{"compound": "Ga2TeSe", "space_group": "C2/m, #12", "system": "2D sheet, 2 layers thick", "method": "LDA", "electron affinity [eV]": 4.36}
{"compound": "CdHgTe2(110) surface", "space_group": "I-42d, #122", "system": "6.9-Å-thick slab", "method": "HISS", "ionization potential [eV]": 5.74}
{"compound": "RhAu2Zn3", "space_group": "P4/mmm, #123", "method": "BEEF-vdW", "calculated band gap [eV]": 0.00}
{"compound": "Ba4Cu4TeSSe4", "space_group": "P-1, #2", "method": "r²SCAN", "volume [Å³ per atom]": 25.9}
{"compound": "Ir3Sn7", "space_group": "Im-3m, #229", "system": "Fe-for-Ir substitution, 1/12 substitution", "method": "HSE", "density of states within about 0.4 eV of the Fermi level [states/eV per atom]": 0.180}
{"compound": "kotulskite (PdTe)", "space_group": "P63/mmc", "system": "(10-10) surface, 3.6 Å film", "method": "HSE", "density of states within about 0.2 eV of the Fermi level [states/eV per atom]": 0.466}
{"compound": "AuGaSe2(010) surface", "space_group": "Pna21, #33", "system": "8.5-Å-thick slab", "method": "r²SCAN", "calculated band gap [eV]": 2.26}
{"compound": "W5As4", "space_group": "I4/m, #87", "method": "HSE", "calculated band gap [eV]": 0.00}
{"compound": "YRuP", "space_group": "P-62m", "system": "Au substituting for Ru, 1 in 9", "method": "mBEEF", "density of states within about 0.4 eV of the Fermi level [states/eV per atom]": 0.340}
{"compound": "In3GaSe3S", "space_group": "Pm, #6", "method": "HSE06+D3(BJ)", "calculated band gap [eV]": 1.40}
{"compound": "SnHgS2", "space_group": "P-3m1", "method": "HSE", "calculated band gap [eV]": 0.48}
{"compound": "Y5PtAu4(101) surface", "space_group": "P4/mmm, #123", "system": "3.5-Å-thick slab", "method": "r²SCAN", "surface energy [J/m²]": 1.38}
{"compound": "MgYRh(001) surface", "space_group": "Pnma, #62", "system": "12.7-Å-thick slab", "method": "HSE", "remark": "doubtful: it includes the strain energy of another functional's geometry", "surface energy [J/m²]": 1.19}
{"compound": "CdZn7Te8", "space_group": "P3m1", "system": "Ga substituting for Zn (site 5 of 7), 1 in 21", "method": "r²SCAN", "lattice constant a [Å]": 4.359, "lattice constant c [Å]": 28.79, "mean distance from the doped site to its 4 nearest neighbours [Å]": 2.796, "change in volume per atom [%]": 0.812}
{"compound": "MoSn3S4Te4", "space_group": "Cm", "method": "r²SCAN", "lattice constant a [Å]": 13.38, "lattice constant b [Å]": 8.099, "lattice constant c [Å]": 7.841}
{"compound": "Ca5RhPd4", "space_group": "P4/mmm, #123", "method": "SevenNet-0 (machine-learned potential)", "energy of formation [eV per atom]": -0.61}
{"compound": "Ba6PtS5", "space_group": "C2/m, #12", "method": "HSE", "calculated smallest direct gap [eV]": 3.359}
{"compound": "Cs2SbSnH", "space_group": "P-1, #2", "system": "neutral Cs vacancy defect (15-fold site), 30-atom supercell, elemental reference states", "method": "r²SCAN", "defect formation energy [eV]": 1.87}
{"compound": "YIr2P2(100) surface", "space_group": "P4/nmm, #129", "system": "6.1-Å-thick slab", "method": "PET-MAD-S 1.6 (machine-learned potential)", "surface energy [J/m²]": 1.30}
{"compound": "Pb6S2SeTe3(010) surface", "space_group": "C2/m, #12", "system": "19.7-Å-thick slab", "method": "r²SCAN", "ionization potential [eV]": 4.66}
{"compound": "LiSnBr3(010) surface", "space_group": "P21/m, #11", "system": "4.3-Å-thick slab", "method": "r²SCAN", "surface energy [J/m²]": 0.09}
{"compound": "Ag2InSnTe4", "space_group": "I-42m, #121", "system": "Ti-for-Sn substitution, 1/4 substitution", "method": "mBEEF", "density of states within about 0.4 eV of the Fermi level [states/eV per atom]": 0.245, "spin polarisation near the Fermi level [%]": 14.72, "net spin moment of the cell [μB]": 1.145, "largest spin moment on one atom [μB]": 1.101}
{"compound": "Cu8SiGe3", "space_group": "I4mm, #107", "method": "HSE", "calculated band gap [eV]": 0.00}
{"compound": "Sn5S6(010) surface", "space_group": "C2/m, #12", "system": "16.9-Å-thick slab", "method": "BEEF-vdW", "surface energy [J/m²]": 0.48}